First-principles data

crystal	case	theory	bond length from Cu to the ligand's carbonyl O [angstrom]	interatomic distance from Cu to the ligand's C donor atom [angstrom]
aqueous [Cu(C5H7O2)2]⁻	distorted trigonal planar, singlet, ligand bound by 1 C and 2 carbonyl O; ligand, in any protonation state: acetylacetonate	B3LYP-D4/C-PCM with no outer waters	2.019	2.039